First-principles data

| Compound | Symmetry | Case | Method | Remark | Initial-state Cu 2p core-level shift (CLS) in binding energy vs. pristine bulk, mean over 2 atoms 5.3 Å from the defect centre [eV] | Initial-state Cu 2p core-level shift (CLS) in binding energy vs. pristine bulk, mean over 2 atoms 5.8 Å from the defect centre [eV] | Initial-state Cu 2p core-level shift ΔE$_{B}$ with respect to the perfect crystal for the atom at 6.5 Å from the defect centre [eV] |
|---|---|---|---|---|---|---|---|
| Cu2O | Pn-3m | Mg on Cu's site next to Na on Cu's site, charge +1 | r2SCAN | such values missed their lab check, which had only other elements | 0.51 | 0.54 | 0.73 |